Simulation summary

orthorhombic PtZn2Al in #59 was studied in r²SCAN, where its resistivity–mean free path product along the worst axis equals 14.3 ×10⁻¹⁶ Ω m².
tetragonal MnNi2Pt in #119 was studied in r²SCAN, where its resistivity–mean free path product along the worst axis equals 12.8 ×10⁻¹⁶ Ω m².
Within r²SCAN, monoclinic Y6SbAs2P3 in #12 is found to have a resistivity–mean free path product along the worst axis of 108 ×10⁻¹⁶ Ω m².
Within r²SCAN, orthorhombic MnAs2 in #58 is found to have a resistivity–mean free path product along the worst axis of 32.4 ×10⁻¹⁶ Ω m².